Calculated properties

| crystal | space group | theory | bulk modulus [GPa] |
|---|---|---|---|
| Zn7W | Fm-3m, cubic | PET-OMat-S (machine-learned potential) | 117 |